First-principles data

When hexagonal ZnO (P63mc) with F substituting for 6.25% of the O atoms (2.6×10²¹ cm⁻³) (periodically repeated neutral dopants, lattice constants fixed at the undoped r2SCAN values, no SOC) is calculated with LAK on r2SCAN geometries (remark: not checked against measurements), the free electrons per dopant is 1. We ran TASK on r2SCAN geometries on P-substituted 4H-SiC (P63mc, dopant concentration 7.6×10²⁰ cm⁻³, 1.56% of C positions) (periodically repeated neutral dopants, h site coordinated by 4 Si, r2SCAN lattice constants of the pristine host, site symmetry 3m, no SOC) (remark: not checked against measurements; another form is close in energy, and other methods may prefer it) and found that its free electrons per dopant is 1. When heavily doped Si (Fd-3m) with Te substituting for 1.85% of the host atoms (9.2×10²⁰ cm⁻³) (periodically repeated neutral dopants, lattice constants fixed at the undoped r2SCAN values, no SOC) is calculated with HSE06 on r2SCAN geometries (remark: not checked against measurements), the free electrons per dopant is 2 and the computed E$_{g}$ (undoped host) is 1.149 eV. When In2O3 (Ia-3) with Ge on 3.12% of the In sites (9.5×10²⁰ cm⁻³) (periodic array of neutral dopants, site beside 6 O, at the undoped r2SCAN lattice, site symmetry -3, no spin-orbit coupling) is calculated with HSE06 on r2SCAN geometries (remark: not checked against measurements; another form is close in energy, and other methods may prefer it), the free electrons per dopant is 1. We ran LAK on r2SCAN geometries on InGaZnO4 (R3m) with Nb on 6.25% of the Ga sites (7.7×10²⁰ cm⁻³) (crystal with Ga and Zn in separate layers, periodic array of neutral dopants, at the undoped r2SCAN lattice, site symmetry m, no spin-orbit coupling) (remark: not checked against measurements; another form is close in energy, and other methods may prefer it; one dopant per cell can't show mixed charge states) and found that its free electrons per dopant is 1. We ran r2SCAN on R3m-structured InGaZnO$_{4}$ with 7.7×10²⁰ Ta atoms per cubic centimeter in place of 6.25% of its In atoms (crystalline, Ga and Zn in distinct layers, ordered neutral dopants, lattice constants fixed at pristine r2SCAN values, SOC neglected) (remark: not checked against measurements) and found that its free electrons per dopant is 2. We ran TASK on r2SCAN geometries on Ge-doped InAs (F-43m, 5.6×10²⁰ cm⁻³, 3.12% of In sites substituted) (periodic doping, neutral charge state, lattice vectors held at pristine r2SCAN+rVV10 values, SOC off) (remark: not checked against measurements) and found that its free electrons per dopant is 1. We ran TASK on r2SCAN geometries on β-Ga$_{2}$O$_{3}$:Ce (C2/m) with [Ce] = 1.6×10²¹ cm⁻³ (4.17% of the Ga sites) (neutral impurity under periodic boundary conditions, site surrounded by 6 O, site-symmetry group m (C$_{s}$), cell held at the undoped r2SCAN lattice, without spin-orbit coupling) (remark: not checked against measurements; one dopant per cell can't show mixed charge states; dopant states pin the Fermi level, so the carrier count is an estimate) and found that its free electrons per dopant is 0.10. We ran TASK on r2SCAN geometries on N-substituted 4H-SiC (P63mc, dopant concentration 7.6×10²⁰ cm⁻³, 1.56% of C positions) (neutral impurity under periodic boundary conditions, cubic-like (k) site surrounded by 4 Si, site-symmetry group 3m, cell held at the undoped r2SCAN lattice, without spin-orbit coupling) (remark: not checked against measurements; another form is close in energy, and other methods may prefer it) and found that its free electrons per dopant is 1. When β-Ga$_{2}$O$_{3}$:Si (C2/m, [Si] = 6.3×10²⁰ cm⁻³, on 1.67% of Ga sites) (periodic neutral impurity centers, 4 O in the first coordination shell, pristine r2SCAN lattice vectors, non-SOC calculation) is calculated with LAK on r2SCAN geometries (remark: not checked against measurements), the free electrons per dopant is 1. When F-doped InGaZnO$_{4}$ (R3m, 6.25% of O sites substituted, 3.1×10²¹ cm⁻³) (crystal with Ga and Zn in separate layers, periodic array of neutral dopants, site beside 1 Ga and 3 Zn, at the undoped r2SCAN lattice, site symmetry 3m, no spin-orbit coupling) is calculated with LAK on r2SCAN geometries (remark: not checked against measurements; another form is close in energy, and other methods may prefer it), the free electrons per dopant is 1. We ran TASK on r2SCAN geometries on Se-doped GaAs (F-43m, 3.4×10²⁰ cm⁻³, 1.56% of As sites substituted) (periodically repeated neutral dopants, lattice constants fixed at the undoped r2SCAN values, no SOC) (remark: not checked against measurements) and found that its free electrons per dopant is 1. When 3C-SiC (F-43m) with As on 3.12% of the C sites (1.5×10²¹ cm⁻³) (periodic array of neutral dopants, at the undoped r2SCAN lattice, no spin-orbit coupling) is calculated with TASK on r2SCAN geometries (remark: not checked against measurements), the free electrons per dopant is 1. When tetragonal SnO$_{2}$ (P42/mnm) doped with 5.7×10²⁰ cm⁻³ H (1.04% of the O sites) (periodically repeated neutral dopants, lattice constants fixed at the undoped r2SCAN values, no SOC) is calculated with TASK on r2SCAN geometries (remark: not checked against measurements), the free electrons per dopant is 1. When R3m-structured InGaZnO$_{4}$ with 7.7×10²⁰ Hf atoms per cubic centimeter in place of 6.25% of its Ga atoms (crystalline, Ga and Zn in distinct layers, ordered neutral dopants, lattice constants fixed at pristine r2SCAN values, SOC neglected) is calculated with TASK on r2SCAN geometries (remark: not checked against measurements), the free electrons per dopant is 1. We ran LAK on r2SCAN geometries on R3m-structured InGaZnO$_{4}$ with 7.7×10²⁰ Ge atoms per cubic centimeter in place of 6.25% of its In atoms (crystalline, Ga and Zn in distinct layers, ordered neutral dopants, lattice constants fixed at pristine r2SCAN values, SOC neglected) (remark: not checked against measurements) and found that its free electrons per dopant is 1. When InGaZnO4 (R3m) with Nb on 6.25% of the Zn sites (7.7×10²⁰ cm⁻³) (crystal with Ga and Zn in separate layers, periodic array of neutral dopants, at the undoped r2SCAN lattice, no spin-orbit coupling) is calculated with r2SCAN (remark: not checked against measurements; one dopant per cell can't show mixed charge states; dopant states pin the Fermi level, so the carrier count is an estimate), the free electrons per dopant is 1.52. We ran HSE06 on r2SCAN geometries on heavily Sb-doped ZnO (P6₃mc) at a doping level of 8.8×10²⁰ cm⁻³ (2.08% of Zn replaced) (ordered doping, neutral 3m-symmetry centers, lattice parameters constrained to undoped r2SCAN values, excluding spin-orbit coupling) (remark: not checked against measurements; another form is close in energy, and other methods may prefer it; one dopant per cell can't show mixed charge states) and found that its free electrons per dopant is 1. We ran HSE06 on r2SCAN geometries on Sb-substituted 3C-SiC (F-43m) at a doping level of 3.0×10²¹ atoms/cm³ (6.25% of Si lattice positions) (periodically repeated neutral dopants, lattice constants fixed at the undoped r2SCAN values, no SOC) (remark: not checked against measurements) and found that its free electrons per dopant is 1 and its computed E$_{g}$ (undoped host) is 2.223 eV. When InGaZnO4 (R3m) with Zr on 6.25% of the Ga sites (7.7×10²⁰ cm⁻³) (crystal with Ga and Zn in separate layers, periodic array of neutral dopants, at the undoped r2SCAN lattice, no spin-orbit coupling) is calculated with LAK on r2SCAN geometries (remark: not checked against measurements), the free electrons per dopant is 1. When Ge-doped InAs (F-43m, 2.8×10²⁰ cm⁻³, 1.56% of In sites substituted) (periodic doping, neutral charge state, lattice vectors held at pristine r2SCAN+rVV10 values, SOC off) is calculated with r2SCAN (remark: not checked against measurements), the free electrons per dopant is 1. We ran HSE06 on r2SCAN geometries on heavily doped Si (Fd-3m) with Te substituting for 0.781% of the host atoms (3.9×10²⁰ cm⁻³) (periodically repeated neutral dopants, lattice constants fixed at the undoped r2SCAN values, no SOC) (remark: not checked against measurements) and found that its free electrons per dopant is 2 and its computed E$_{g}$ (undoped host) is 1.143 eV. When 1.0×10²¹ cm⁻³ As-doped SiC (polytype 4H, P63mc, C-site dopant fraction 2.08%) (periodically repeated neutral dopants, h site coordinated by 4 Si, r2SCAN lattice constants of the pristine host, site symmetry 3m, no SOC) is calculated with HSE06 on r2SCAN geometries (remark: not checked against measurements; another form is close in energy, and other methods may prefer it), the free electrons per dopant is 1. We ran TASK on r2SCAN geometries on GaAs (F-43m) with Te on 1.56% of the As sites (3.4×10²⁰ cm⁻³) (periodic array of neutral dopants, at the undoped r2SCAN lattice, no spin-orbit coupling) (remark: not checked against measurements) and found that its free electrons per dopant is 1. When Bi-doped SiGe (F-43m, 7.3×10²⁰ cm⁻³, 3.12% of Ge sites substituted) (ordered alloy, neutral dopants in a periodic supercell, undoped r2SCAN lattice parameters, without SOC) is calculated with LAK on r2SCAN geometries (remark: not checked against measurements), the free electrons per dopant is 1. When P-4m2 Si$_{3}$Ge doped with 1.5×10²¹ cm⁻³ Te (12.5% of the Ge sites) (ordered alloy, neutral dopants in a periodic supercell, undoped r2SCAN lattice parameters, without SOC) is calculated with LAK on r2SCAN geometries (remark: not checked against measurements), the free electrons per dopant is 2. We ran LAK on r2SCAN geometries on Bi-doped SiGe (F-43m, 2.2×10²⁰ cm⁻³, 0.926% of Ge sites substituted) (ordered alloy, neutral dopants in a periodic supercell, undoped r2SCAN lattice parameters, without SOC) (remark: not checked against measurements) and found that its free electrons per dopant is 1. We ran TASK on r2SCAN geometries on ZnO (P63mc) with Nb on 2.08% of the Zn sites (8.8×10²⁰ cm⁻³) (periodic array of neutral dopants, at the undoped r2SCAN lattice, site symmetry m, no spin-orbit coupling) (remark: not checked against measurements; another form is close in energy, and other methods may prefer it; one dopant per cell can't show mixed charge states; dopant states pin the Fermi level, so the carrier count is an estimate) and found that its free electrons per dopant is 1.64. When tetragonal SnO$_{2}$ (P42/mnm) doped with 8.6×10²⁰ cm⁻³ F (1.56% of the O sites) (periodically repeated neutral dopants, lattice constants fixed at the undoped r2SCAN values, no SOC) is calculated with r2SCAN (remark: not checked against measurements), the free electrons per dopant is 1. We ran TASK on r2SCAN geometries on S-doped GaAs (F-43m, 8.1×10²⁰ cm⁻³, 3.7% of As sites substituted) (periodically repeated neutral dopants, lattice constants fixed at the undoped r2SCAN values, no SOC) (remark: not checked against measurements) and found that its free electrons per dopant is 1. When Sb-substituted 4H-SiC (P63mc, dopant concentration 3.8×10²⁰ cm⁻³, 0.781% of Si positions) (periodically repeated neutral dopants, h site coordinated by 4 C, r2SCAN lattice constants of the pristine host, site symmetry 3m, no SOC) is calculated with TASK on r2SCAN geometries (remark: not checked against measurements; another form is close in energy, and other methods may prefer it), the free electrons per dopant is 1. We ran HSE06 on r2SCAN geometries on heavily O-doped GaN (P6₃mc) at a doping level of 9.2×10²⁰ cm⁻³ (2.08% of N replaced) (periodically repeated neutral dopants, lattice constants fixed at the undoped r2SCAN values, no SOC) (remark: not checked against measurements) and found that its free electrons per dopant is 1 and its computed E$_{g}$ (undoped host) is 3.197 eV.